Calculations on Ni substituting for V in A15 V3Si [Pm-3n] (1 in 24) with OFR2 yield an average DOS within approximately ±0.4 eV of the Fermi level of 1.056 states/eV per atom.

With HSE12, we obtain for Rb2ZrCl4Br2 [I4/m] (remark: doubtful) an electron effective mass m* of 2.19 m0.

Calculations on LaPt2Zn2 [I4/mmm] with HSE yield an average DOS within approximately ±0.4 eV of the Fermi level of 0.367 states/eV per atom.

With r²SCAN, we obtain for the (0 0 1) ScNi8P2 surface [C2/m] (6.7 Å thick film) an average DOS within approximately ±0.2 eV of the Fermi level of 0.610 states/eV per atom.

Calculations on Mg2ZnCdS3Se [P4/mmm] with r²SCAN yield a bulk modulus of 81 GPa.

Calculations on Mg2Cd4SSe5 [P1] with SevenNet-0 (machine-learned potential) yield a volume of 28.3 Å³ per atom.

With HSE, we obtain for a chlorine atom occupying an oxygen lattice site (ClO) (site 4 of 5) in RbLaW2O8 [C2/m] (sublattice concentration 1/16) an a of 10.52 Å, a cell length b of 11.15 Å, a length of lattice vector c of 7.715 Å, an average distance from the dopant site to its nearest neighbor of 2.401 Å and a change in cell volume per atom of 4.276 %.

With LDA, we obtain for a zinc atom occupying an aluminum lattice site (ZnAl) (12-fold site) in G-phase Ti6Ni7Al16 (sublattice concentration 1/16) an average DOS within approximately ±0.4 eV of the Fermi level of 0.452 states/eV per atom.